Computed values

HSE06 run on Ru6PtNi2 in P-3m1 finished: mean density of states in a window of roughly ±0.2 eV centred on E_F = 0.855 states/eV per atom
rev-vdW-DF2 run on SiSe3 in P2_1/m finished: mean density of states in a window of roughly ±0.2 eV centred on E_F = 0.258 states/eV per atom
GGA-PBEsol run on intermetallic Ti3MoPb2 in Cmmm finished: mean density of states in a window of roughly ±0.2 eV centred on E_F = 0.804 states/eV per atom, Hill shear modulus = 52.30 GPa, Young's modulus (Voigt–Reuss–Hill average) = 137.9 GPa, Poisson's ratio from the Hill-averaged bulk and shear moduli = 0.318, longitudinal acoustic velocity (polycrystalline average) = 4.432 km s⁻¹, transverse sound velocity v_t of the polycrystalline aggregate = 2.288 km s⁻¹
r²SCAN run on Ge3Si2C in Cm, under biaxial strain of -2% in the (001) plane finished: mean density of states in a window of roughly ±0.2 eV centred on E_F = 0.079 states/eV per atom, strain energy per atom = 10.34 meV atom⁻¹, mean biaxial stress (tension positive) = -4.665 GPa
r2SCAN+SOC run on intermetallic VCu in P4/mmm finished: mean density of states in a window of roughly ±0.2 eV centred on E_F = 1.188 states/eV per atom
N12 run on Sr3C (strontium carbide) in Cmme, at a pressure of 1.5 GPa finished: mean density of states in a window of roughly ±0.2 eV centred on E_F = 1.014 states/eV per atom
sX-LDA run on TaTi2C (tantalum titanium carbide) in Cmmm finished: mean density of states in a window of roughly ±0.2 eV centred on E_F = 0.582 states/eV per atom, average Fermi velocity = 3.581 10⁵ m/s
vdW-DF2 run on intermetallic Ta5Mn4Ir in P4/mmm, uniaxial strain ε = +2.4% along [110] finished: mean density of states in a window of roughly ±0.2 eV centred on E_F = 0.688 states/eV per atom